DFT results

With CCSD(T)//ωB97X-D3(BJ), we obtain for the gas-phase dissociative ionization e⁻ + FeI(CO) → FeI⁺ + CO + 2 e⁻ (remark: not checked against measurements) a reaction threshold energy from thermochemistry at 0 K of 9.38 eV. Calculations on the reaction HfCl4 → HfCl3* + Cl* at a full inhibitor layer of (dimethylamino)trimethylsilane (bound by SiMe3(NMe2) → SiC5H14N* + ½ H2; 2.0 per nm²) on clean copper (100) surface (1.01 nm² of surface per supercell) with r²SCAN+rVV10 (remark: not checked against measurements; the inhibitors move aside, over an unknown barrier) yield an energy of the adsorbed products relative to the separated reactants of -1.07 eV. Calculations on the reaction O-H* + SiMe3(NHSiMe3) → O-SiMe2(NHSiMe3)* + CH4 (first ligand exchange) on α-cristobalite SiO2(101) surface with 4.9 single silanol groups/nm² (simulation box cross-sectional area: 1.63 nm2) with r²SCAN+rVV10 (remark: this method missed its lab check on barriers) yield an activation energy from the adsorbed state of 1.82 eV, an E(TS) − E(separated reactants) of 0.87 eV, an E_a,rev (from adsorbed products) of 3.21 eV and an overall activation energy (maximum energy increase from any state to any later state, including desorption) of 1.82 eV. Calculations on the reaction SiHOH* → OH* + SiH* on Si-terminated Mo5Si3(110) with harmonic transition-state theory on rev-vdW-DF2 (remark: this method missed its lab check on barriers) yield a 200 °C forward rate constant, log10(k/s⁻¹) of 3.3, a 300 °C forward rate constant, log10(k/s⁻¹) of 4.8, a 400 °C forward rate constant, log10(k/s⁻¹) of 5.9 and a log10 of the reverse reaction rate per site in s⁻¹ at unit coverages and 300 °C of 6.2. Calculations on TiBr4 on the Si/Ti-terminated C54 TiSi2(131) surface (a < b < c setting) with rev-vdW-DF2 (remark: some starts fell apart, so it may be short-lived) yield a shortest adsorbate-to-substrate Ti–Si bond distance of 2.49 angstrom, a shortest bond from adsorbate Ti to surface Ti of 3.05 angstrom, a shortest adsorbate-to-substrate Br–Ti bond distance of 2.54 angstrom, a shortest adsorbate-to-substrate Br–Si bond distance of 2.70 angstrom and a d_max(Ti-Br) within the adsorbate of 2.91 angstrom. Calculations on the reaction B-O + HCl → B-Cl + H-O of one molecule with one B-O bond in BPSG dielectric containing three boron and two phosphorus atoms per 14 silicon atoms (represented by Si28B6P4O75) (attack at B 3-fold coordinated by O, leaving O linked to 1 B and 1 Si with a 134° bond angle, one 1.35 Å bond chosen for low product energy) with r²SCAN+rVV10 (remark: this method missed its lab check on reaction energies; the glass is a bond-switching model; the attacked bond doesn't fully break) yield a reaction Gibbs energy at 25 °C and 1 bar partial pressure of each gas of 0.03 eV, a reaction Gibbs energy at 400 °C and 1 bar partial pressure of each gas of 0.65 eV and a reaction Gibbs energy at 900 °C and 1 bar partial pressure of each gas of 1.45 eV. Calculations on tungsten carbide (WC) (space group P-6m2, hexagonal) (WC structure, under uniaxial tensile stress along [10-10]) with r²SCAN yield a transverse strain along [-12-10] at 15% tensile strain of -2.6 %, a transverse strain along [-12-10] at 17.5% tensile strain of -2.8 %, a transverse strain along [-12-10] at 20% tensile strain of -3.1 %, a transverse strain along [-12-10] at 22.5% tensile strain of -3.2 %, a transverse strain along [-12-10] at 25% tensile strain of -3.3 % and a transverse strain along [-12-10] at 27.5% tensile strain of -3.4 %. With HSE06 (relaxed in HSE06), we obtain for the H2O/2OH defect from one additional water molecule in amorphous In-Ga-Zn-O (cation composition 1:2:1) (at a site beside a void where it rests at charge 0 as two hydroxyls, with O bonded to Ga at 1.88 Å, In at 2.18 Å, and O bonded to Ga at 1.90 Å, In at 2.33 Å, Fermi level at the conduction band minimum, against water vapour) (remark: a learned potential made the glass; not checked against measurements, and a related check on crystals missed; without dispersion; one site in one model) an E^f (q = 0) of -1.00 eV. Calculations on the first intermediate in the aqueous cleavage of the Ga-O bond of Ga(OH)2(H2O)-OGa(OH)2(H2O) (a cluster model of Ga2O3) by NH2OH (by its O) (3 further explicit waters, etchant at 1 mol/L, a path on which the metal first binds the new group; at this point: with the bond whole and a new group other than water on the metal) with B3LYP-D4/C-PCM yield a Ga–O distance to the leaving group of 1.836 angstrom. Calculations on an Au substitutional (AuSi) in diamond cubic silicon with r²SCAN with HSE06 band edges yield a q_max (stable charge states) of 1 e and a lowest charge state that is stable of -1 e. Calculations on Al(CH3)Cl* → AlCl* + CH3* on Al-terminated γ-TiAl(110) with harmonic transition-state theory on RPBE//rev-vdW-DF2 yield a 200 °C forward rate constant, log10(k/s⁻¹) of 7.7, a 300 °C forward rate constant, log10(k/s⁻¹) of 8.5, a 400 °C forward rate constant, log10(k/s⁻¹) of 9.0 and a log10 of the reverse reaction rate per site in s⁻¹ at unit coverages and 300 °C of 10.4. With r²SCAN on HSE06 geometries, we obtain for a Ni interstitial (Ni(i)) in wurtzite gallium nitride (space group P6_3mc, hexagonal) (charge +1, spin 1/2, about Cs symmetry, nucleus: Ga with 4 N at 1.90 to 2.04 Å and 1 Ni at 2.38 Å, 2.38 Å from the atom with the most spin) a spin density integrated over the atom's Voronoi cell of 0.001 electrons. With r²SCAN+rVV10//rev-vdW-DF2, we obtain for Ru(CH2CHCH2)2* + H* → Ru(CH2CHCH2)* + CH3CHCH2* on Ru(0001) (remark: this method puts whole depositions too far uphill) a reaction energy for separately adsorbed reactants and products of 0.38 eV. With GGA-PBEsol, we obtain for Hf-doped BaTiO3 perovskite (2 Hf replacing Ti per 8 f.u.) (one quasi-random cell, stress-free, space group Cm, pseudocubic axes a ≤ b ≤ c, single domain at 0 K and fixed strain) (remark: the same calculation in r2SCAN+rVV10 missed its lab check; the cell is polar, so this may be a frozen ferroelectric's response) a smallest eigenvalue of the static dielectric tensor of 26.3, a middle principal value of the diagonalised static permittivity tensor of 48.6 and an ε_static (largest eigenvalue) of 53.2. Calculations on the reaction Ir(acac)(CO)2* → Ir(CO)2* + acac* on Ir(111) precovered with 1.2 acac per nm² (1.61 nm² cell, acac: acetylacetonate) with rev-vdW-DF2 (remark: this method missed its lab check on clean surfaces' barriers; the saddle has no imaginary mode on a rigid slab; DFT didn't follow the whole path) yield an E_TS − E_IS, with the adsorbed reactant as initial state of 1.02 eV, a transition-state energy referenced to the vapor-phase reactant of -1.73 eV and a coverage-induced shift of the transition-state energy from its clean-surface value, both relative to the gas phase of 0.10 eV. With r²SCAN+rVV10, we obtain for single Sr atom on freestanding pristine monolayer InSe (TS for passing through the sheet) a deformation energy of the sheet of 3.57 eV. Calculations on the gas-phase dissociative ionization e⁻ + FeCpCl(CO) → FeCp(CO)⁺ + Cl + 2 e⁻ with B2GP-PLYP-D3(BJ)//ωB97X-D3(BJ) (remark: not checked against measurements; a ground state's spin is unsure) yield a reaction threshold energy from thermochemistry at 0 K of 10.39 eV. Calculations on interstitial H in amorphous In-Ga-Zn oxide (In:Ga:Zn = 2:2:1) (charge +1, as a hydroxyl whose O is bonded to In at 2.17 Å, In at 2.24 Å, In at 2.28 Å, with the next O 1.71 Å from H) with r²SCAN (remark: a learned potential made the glass; this method's wavenumbers just missed their lab check) yield a harmonic O–H bond-stretching wavenumber of 3266 cm^-1, an O–H bond distance of 0.988 angstrom and a net Bader charge of H of 0.60 e. Calculations on a C atom (bonded to 3 H and C; one of 8 alike) of gaseous tetrakis(diethylamido)zirconium (Zr(NEt2)4) (free gas-phase molecule) with r²SCAN+rVV10 yield a d_C-H of 1.09 angstrom and a d_C-C of 1.53 angstrom. With HSE, we obtain for a pair made of substitutional F on the O site and a vacancy on the N sublattice (FO–VN) in disilicon dinitride oxide (Si2N2O) (space group Cmc2_1, orthorhombic) (charge -1, spin 1/2, about C1 symmetry, nucleus: Si with 1 O at 1.66 Å, 2 N at 1.78 to 1.81 Å and 1 Si at 2.52 Å, 3.01 Å from the atom with the most spin) (remark: the isotropic part lacks core polarization) a smallest-magnitude principal value of the ²⁹Si hyperfine tensor of 7.93 MHz, a ²⁹Si hyperfine parameter A_2 (principal values ordered by magnitude) of 34.7 MHz and a ²⁹Si HF tensor principal value A_ii (largest in magnitude) of 38.4 MHz. Calculations on an O atom (neighbours Zn at 1.96 Å (which has 4 O), Ga at 1.99 Å (3 O), Zn at 2.00 Å (4 O), Zn at 2.09 Å (4 O); 3.05 Å from the defect) at an O vacancy (charge 0; the missing O was bonded to 1 In, 1 Ga and 1 Zn; nearest metals Ga at 1.5 Å, Zn at 1.7 Å, In at 2.4 Å, Zn at 3.2 Å and In at 3.7 Å) in a-In–Ga–Zn–O with cation ratio In:Ga:Zn = 5:1:6 (smeared by 1 eV, energy axis anchored to the peak position measured for ZnO) with r²SCAN with half a core hole (remark: such values missed their lab check; a learned potential made the glass) yield a photon energy at which the O K-edge absorption cross section first reaches 0.25 Mb of 531.95 eV, a spectral centroid E_c of the oxygen K-edge absorption in the range 528 to 548 eV of 538.63 eV, an O K-edge NEXAFS peak position (1st of 2) of 536.4 eV and an absorption peak position E_peak at the O K edge (peak 2 of 2) of 545.8 eV. Calculations on the reaction 2 MoOCl4(g) + 7/6 Si3H8(g) → MoSi2(s) + MoO2Cl2(g) + 3/2 SiCl4(g) + 14/3 H2(g) with r²SCAN+rVV10//rev-vdW-DF2 (remark: this method missed its lab check, putting depositions too far uphill) yield a reaction energy from total electronic energies of -5.99 eV, a Gibbs free energy of reaction at 200 °C and 1 bar partial pressure of each gas of -7.95 eV, a Gibbs free energy of reaction at 300 °C and 1 bar partial pressure of each gas of -8.32 eV and a Gibbs free energy of reaction at 400 °C and 1 bar partial pressure of each gas of -8.69 eV. Calculations on the gas-phase dissociative electron attachment e⁻ + MnMe(CO)4 → Mn(CO)4⁻ + CH3 with r²SCAN-D4//ωB97X-D3(BJ) (remark: not checked against measurements) yield a reaction threshold energy from thermochemistry at 0 K of -0.46 eV. With RPBE//r²SCAN+rVV10, we obtain for the removal of one surface atom as NO(g) on initially bare TiN(100), after adsorbing 11.2 O per nm² (0.71 nm² cell) (remark: not checked against measurements; a rebuilt layer, which a real surface needn't reach; an upper bound; the slab may be too thin) a minimum removal energy over the sites sampled, any ligands coming from the surface of 4.72 eV.